| Compound | Case | Functional | Mean distance to the nearest neighbour [Å] | Height between the outermost atoms [Å] | Distance from a replaced site to the nearest atom of the rest of the film [Å] |
|---|---|---|---|---|---|
| SrCl₂ | film with its surfaces parallel to the (010) planes, approximately 13 Å thick, with I on the outermost Cl sites | DFT (PBEsol) | 2.907 | 12.87 | 3.150 |